{"formula": "Mn2O5P", "sg": "P-1", "xc": "r2SCAN+U", "net spin moment [Bohr magnetons per atom]": 0.0}
{"formula": "Gd3MoO7", "sg": "P212121", "xc": "r2SCAN+U", "net spin moment [Bohr magnetons per atom]": 0.0}
{"formula": "AlInAg2Pd2Ti2", "sg": "P-4m2", "xc": "r²SCAN", "net spin moment [Bohr magnetons per atom]": 0.0}
{"formula": "MgTiAuIn", "sg": "P4mm", "xc": "r²SCAN", "net spin moment [Bohr magnetons per atom]": 0.0}